Si₀.₇₅Ge₀.₂₅(001)/SiO₂ heterostructure with the Si₀.₇₅Ge₀.₂₅ epitaxially strained to Si, O atom (bonded to 2 Si at 1.63 to 1.64 Å with an angle of 146°; 2.6 Å from the defect's centre; 4.5 Å into the amorphous SiO2 from the interface) at an O vacancy (charge 0; 3.0 Å into the amorphous SiO2 from the interface) in a stack | PBEsol ΔSCF on HSE06 geometries (remark: atoms' shifts narrowly missed their lab check; one small model of the interface; the alloy is an ordered stand-in) | ΔBE(O 1s) vs. the interior mean of defect-free amorphous SiO₂ -0.23 eV | initial-state component of the O 1s binding-energy shift, referenced to the average peak position inside the pristine a-SiO₂ 0.08 eV | O 1s CLS, screening part (ref. mean line inside defect-free a-SiO₂) -0.31 eV
unsupported (101) nanosheet comprising 6 cationic layers of t-ZrO₂ (P42/nmc), indexed on a 3.6 × 3.6 × 5.2 Å cell, bare, doped with 1 La for Zr and 1 interstitial H per 45 Å² cell, dopants in the outermost cation layer | r²SCAN+rVV10 (remark: this method missed its lab check) | ΔE_seg referenced to the film's central layers (negative if exothermic) -2.557 eV per La
α-Si₃N₄, oxygen at an interstitial site | G0W0 from r²SCAN + r²SCAN relaxation energies (remark: a lower state may be missing; the host's gap may be too narrow; not converged with the cell's size; not checked against measurements) | transition level ε(+1/0) measured from the VBM 1.19 eV | transition level ε(0/-2) measured from the VBM 2.97 eV
cubic Y₂O₃, selenium-on-oxygen substitution, with the pure elements as reservoirs | hybrid DFT (HSE06) (remark: an unsure finite-size correction; not checked against measurements) | formation energy (charge +6, Fermi level at VBM) -2.68 eV
normal Si–Si bond in the vicinity of the Si₀.₅Ge₀.₅(001)/SiO₂ interface (Si₀.₅Ge₀.₅ at the in-plane lattice constant of Si), 1.6 Å into the Si0.5Ge0.5 from interface 1, total charge 0, reaction: Si-Si + HF → Si-F + H-Si | HISS (remark: one path at one site in one model; the products have a lower arrangement; not checked against measurements) | FS energy referenced to the separated reactants, neutral site and gas-phase HF 0.11 eV
c-BP, zirconium-on-boron substitution, in the growth that favours it most, with chemical potentials relative to the elements of -2.99 eV for Zr and -0.83 eV for B | r²SCAN with HSE06 band edges (remark: not converged with the cell's size; the defect may not keep this charge in a larger cell; not checked against measurements) | formation energy (charge +2, Fermi level at VBM) 6.33 eV
bare Ge(100) p(2×2) surface with tilted dimers, Cl atom (in Cl3Hf; bonded to Hf, and to Ge of the surface) of the adsorbed product of the step HfCl4 → HfCl3* + Cl*, coverage 0.78 per nm² | PBEsol ΔSCF on r²SCAN+rVV10 geometries (remark: its lab check passed, but had no case like this; the product may have lower forms) | EB(Cl 2p3/2) (adsorbate-free surface E_vac = 0, calibrated to one experimental line) 204.11 eV
splitting of CH₂CCCHCH₂CHC* into co-products CCHCH₂CHC* and CH₂C* on the (111) face of iridium | harmonic transition-state theory on rev-vdW-DF2 (remark: this method missed its lab check on barriers) | log10 of the forward rate constant in s⁻¹ at 200 °C 5.2 | log10 of the forward rate constant in s⁻¹ at 300 °C 6.6 | log10 of the forward rate constant in s⁻¹ at 400 °C 7.7 | log10 kb (s⁻¹ per site, unit coverages) at 300 °C -2.1
H_i defect in amorphous In-Ga oxide, cation ratio In:Ga = 1:2, mean over sites, Fermi level at the conduction band minimum, against ½H2 | DD-PBE0 (remark: a learned potential made the glass; not checked against measurements) | formation energy in charge state +1 -0.08 eV | formation energy of the defect with charge -1 (non-hydride configurations excluded at charge -1) 0.54 eV
periclase (MgO), phosphorus-on-magnesium substitution, charge +3, no free-carrier scattering, 1e20 defects/cm³ | r²SCAN + T-matrix and Boltzmann transport (remark: this method missed its lab check on dopants that give free carriers; the defect's scattering is probably a little low) | κL (300 K, boundary MFP 20 nm) 15.9 W/mK | κL (300 K, boundary MFP 100 nm) 24.8 W/mK | κL (300 K, boundary MFP 1000 nm) 33.7 W/mK
(0001)-oriented wurtzite Al₀.₆₇Sc₀.₃₃N between short-circuited nitrogen-terminated HfN(111) electrodes, 8 cation planes thick, ordered alloy with zigzag chains of the rarer cation, rock-salt HfN strained to fit the film, abrupt single-domain model, at the interface that the polarization points away from | r²SCAN+rVV10 (remark: not checked against measurements; an electrode reconstructed) | number of contacts from film Sc to electrode Hf, normalized by interface area 7.2 per nm² | closest Sc(film)···Hf(electrode) contact 3.32 Å | mean interfacial bond length between film Sc and electrode Hf 3.32 Å
gas-phase dissociative electron attachment e⁻ + SiH2(vinyl) → SiH(vinyl)⁻ + H | r²SCAN-D4//ωB97X-D3(BJ) (remark: not checked against measurements) | 0 K thermochemical limit for the reaction 1.81 eV
D022 TaPd₃ (I4/mmm), r2SCAN structure | r²SCAN + Boltzmann transport with a constant mean free path (remark: not checked against measurements) | transverse orbital magnetoresistance ratio averaged over three axes for field times mean free path of 100 T nm 0.26 % | transverse orbital magnetoresistance ratio averaged over three axes for field times mean free path of 1000 T nm 15 % | orbital magnetoresistance with field parallel to current (average of three axes, B times mean free path = 100 T nm) 0.19 % | orbital magnetoresistance with field parallel to current (average of three axes, B times mean free path = 1000 T nm) 13 %
transgranular (lattice) diffusion of O in fcc Al | DFT (r2SCAN) (remark: this method missed its lab check) | migration barrier of the interstitial O 1.24 eV
C_O substitution in the TiN(001)/amorphous HfO₂/TiN(001) sandwich containing 5.2 extra O per nm², in the electrode's outer plane at interface 1, at a site bonded to 1 Hf + 1 Ti, 8.6×10¹³ per cm² | DFT (r2SCAN) (remark: one site in one model; the defect moves or rebonds away from this site) | shortest interatomic distance from the C atom to a bonded neighbor, N 1.37 Å | carbon Bader charge -0.82 e
wurtzite ZnO, indium-on-zinc substitution, charge +1, no free-carrier scattering, 1e20 defects/cm³ | HSE06 (partly with r²SCAN force constants) + T-matrix and Boltzmann transport (remark: the same calculation in r2SCAN missed its lab check on dopants that give free carriers) | mode-averaged phonon scattering rate at 1.5 THz due solely to defect-induced mass disorder 0.66 ns⁻¹ | mode-averaged phonon scattering rate at 2 THz due solely to defect-induced mass disorder 3.2 ns⁻¹ | mode-averaged phonon scattering rate at 3 THz due solely to defect-induced mass disorder 27 ns⁻¹ | mode-averaged phonon scattering rate at 4 THz due solely to defect-induced mass disorder 18 ns⁻¹
V_O with NH added, near the amorphous SiO₂/amorphous InGaZnO₄ interface, 1.3 Å into the amorphous InGaZnO4 from interface 1 | hybrid DFT (HSE06) (remark: one site in one model; a lower structure may be missing; not checked against measurements) | E_bind relative to a free NH radical (EF = EV + Eg/2 in amorphous InGaZnO₄, positive if exothermic) 1.97 eV | NH binding energy Eb (vs. free radical, EF at the a-InGaZnO₄ CBM, positive = bound) 4.59 eV
dissociation of adsorbed SiCl₂SiCl₃ into adsorbed SiCl₃ and SiCl₂ on the Si-terminated TaSi₂(10-12) surface | RPBE//rev-vdW-DF2 (remark: not checked against measurements) | reaction energy at infinite separation of the adsorbed species -0.28 eV
C (Fd-3m), in tension along [210], other stresses relaxed | DFT (r2SCAN) (remark: past the first instability in r2SCAN) | lowest normal-mode frequency of a small supercell at tensile strain ε = 20% (centre-of-mass translations omitted, negative for an unstable mode) 11.71 THz
the gas-phase ligand exchange TaF5 + Al(CH3)2Cl → TaClF4 + Al(CH3)2F | ωB97M-V//ωB97X-D3(BJ) (remark: not checked against measurements) | ΔH_rxn at 298 K 9.1 kJ/mol | reaction Gibbs free energy (T = 100 °C, p = 1 bar) 5.3 kJ/mol | reaction Gibbs free energy (T = 200 °C, p = 1 bar) 4.3 kJ/mol | reaction Gibbs free energy (T = 300 °C, p = 1 bar) 3.4 kJ/mol | reaction Gibbs free energy (T = 400 °C, p = 1 bar) 2.4 kJ/mol
the gas-phase dissociative electron attachment e⁻ + TaCl3(NH2) → TaCl3⁻ + NH2 | B2GP-PLYP-D3(BJ)//ωB97X-D3(BJ) (remark: not checked against measurements; a ground state's spin is unsure) | 0 K thermochemical limit for the reaction 2.87 eV
a-InGaZnO (In:Ga:Zn = 4:2:3), O atom (bonded to 2 In and 2 Zn; 3.03 Å from the defect) at interstitial H (charge +1; as a hydroxyl; nearest metals Ga at 2.4 Å, In at 2.7 Å, Ga at 2.8 Å, In at 2.8 Å and In at 2.8 Å) | HSE06 on r²SCAN geometries (remark: such values missed their lab check; a learned potential made the glass) | ¹⁷O QCC (C_Q) -2.78 MHz
non-crystalline In-Ga oxide of metal composition In:Ga = 1:5, Ga atom (bonded to 4 O; 3.84 Å from the defect) at an O vacancy holding one H (charge +1; as H on metal; the missing O was bonded to 1 In and 2 Ga; nearest metals Ga at 1.8 Å, In at 2.2 Å, Ga at 2.3 Å, Ga at 3.4 Å and Ga at 3.7 Å) | HSE06 on r²SCAN geometries (remark: such values missed their lab check; a learned potential made the glass) | C_Q(⁷¹Ga) 14.3 MHz
otherwise clean Ge0.875Sn0.125(001)-2×1, strained to the lattice of Ge (−1.9%), reaction Cl* + H* → HCl(g) (recombinative desorption) at the two atoms of one dimer (Ge-Cl and Ge-H), 2.56 nm² cell | r²SCAN+rVV10 (remark: not checked against measurements; one random arrangement of the alloy) | reaction energy to the separated products 1.89 eV | reaction energy to the adsorbed products, before desorption 1.60 eV | desorption energy E_des (gaseous product) 0.30 eV
loss of one H atom from adsorbed CH₃O to the Cu(111) surface, leaving HCHO* and H* | harmonic transition-state theory on rev-vdW-DF2 (remark: this method missed its lab check on barriers) | log10 of the forward rate constant in s⁻¹ at 200 °C 1.7 | log10 of the forward rate constant in s⁻¹ at 300 °C 3.8 | log10 of the forward rate constant in s⁻¹ at 400 °C 5.2 | log10 kb (s⁻¹ per site, unit coverages) at 300 °C 10.9
As2 Ti1 (Pnnm), axes c < a < b | DFT (r2SCAN) | a-axis lattice constant 8.935 Å | b lattice parameter 13.229 Å | c lattice constant 3.490 Å
amorphous InGaZnO₄ generated with a cooling rate of 270 K/ps, In atom (bonded to 5 O; 3.38 Å from the defect) at interstitial H (charge +1; as a hydroxyl; nearest metals In at 2.5 Å, Zn at 2.5 Å, Zn at 2.7 Å, Zn at 2.7 Å and In at 2.7 Å) | DFT (r2SCAN) (remark: not checked against measurements; a learned potential made the glass; without the cell's charged background, about 0.2 eV higher per unit of positive charge; with the core hole its sign may differ) | initial-state chemical shift of the In 1s binding energy from its mean in the defect-free film -0.18 eV | initial-state contribution to the In 1s binding energy shift, referenced to the same atom with no defect present 0.12 eV
solid AlF₃ (R-3c), etch reaction AlF3(s) + 2 CH4(g) → AlF(CH3)2(g) + 2 HF(g) | RPBE//r²SCAN+rVV10 (remark: only r2SCAN+rVV10 has a lab check's verdict) | overall reaction energy per atom removed 5.36 eV
Ca and Hf co-doped wurtzite GaN (8.33% and 8.33% of cation sites, respectively), (0001) film at +2% biaxial strain, one quasi-random Ga40Ca4Hf4N48 cell | r²SCAN+rVV10 | effective CN of Ga 3.9 | mean interatomic distance from Ga to its bonded neighbors 1.970 Å | effective CN of Ca 4.0 | mean interatomic distance from Ca to its bonded neighbors 2.290 Å | effective CN of Hf 4.1 | mean interatomic distance from Hf to its bonded neighbors 2.073 Å
H-atom loss on electron ionization of gaseous ZnH₂ (products: ZnH⁺ + H + 2 e⁻) | B2GP-PLYP-D3(BJ)//ωB97X-D3(BJ) (remark: not checked against measurements) | 0 K thermochemical limit for the reaction 11.12 eV
amorphous SiO2 with 4.1 OH per nm², reaction O-H* + TaCl5 → O-TaCl4* + HCl at a full inhibitor layer of (dimethylamino)trimethylsilane (bound by SiMe3(NMe2) + H* → SiC3H9* + C2H7N; 2.8 per nm²), less one molecule per cell,, 1.45 nm² cell, gas at 10 Pa | transition-state theory on optB88-vdW//r²SCAN+rVV10 (remark: not checked against measurements; one patch of a glass that a learned potential made; the slab has a lower form; with estimated vibrations) | log10(r_net / s⁻¹) per site at 250 °C, competing reactions neglected 0.7 | log10(r_net / s⁻¹) per site at 400 °C, competing reactions neglected 0.4 | log10(r_net / s⁻¹) per site at 550 °C, competing reactions neglected 0.2
Ge_BV_N centre in freestanding single-layer hexagonal BN | hybrid DFT (HSE06) (remark: not checked against measurements) | formation energy when neutral (from diamond-structure Ge, α-B and N2 gas) 8.42 eV